DFT results

AM05+SOC run on ZrNi7 (space group P-6m2) finished: density of electronic states g(E) within roughly 0.2 eV on either side of the Fermi level = 1.542 states/eV per atom, largest atomic spin magnetic moment = 0.302 μ_B, largest absolute orbital contribution to an atom's magnetic moment = 0.034 μ_B
DFT (r2SCAN) run on Ba4Zn2PNAs2 (space group Pm), (001) biaxial strain, ε = -0.5% finished: maximum first-shell bond length around nitrogen = 1.918 Å, out-of-plane strain ε⊥ for the (001) orientation = 0.461 %
DFT (PBEsol) run on Sn5STe4 (space group R-3m) finished: V/N = 29 Å³ per atom
DFT (r2SCAN) run on η-Mn3N2, antiferromagnetic order between adjacent (110) planes finished: density = 6.097 g cm⁻³, mean nearest-neighbor separation = 1.992 Å